intermetallic ScRh4Al3 (space group P4/mmm)
functional: r2SCAN meta-GGA
ε″ (interband, 3 eV): 11
ε″ (interband, 5 eV): 9.4

intermetallic Sr2PdCuAl4 (space group Amm2)
functional: r2SCAN meta-GGA
ε″ (interband, 0.5 eV): 66
ε″ (interband, 0.75 eV): 48
ε″ (interband, 1 eV): 25
ε″ (interband, 1.25 eV): 17
ε″ (interband, 1.5 eV): 15
ε″ (interband, 2 eV): 10

intermetallic SrAg5In2 (space group Immm)
functional: r2SCAN meta-GGA
ε″ (interband, 3 eV): 5.0
ε″ (interband, 5 eV): 4.2

V3CAs (space group Cmcm)
functional: r2SCAN meta-GGA
ε″ (interband, 3 eV): 12
ε″ (interband, 5 eV): 13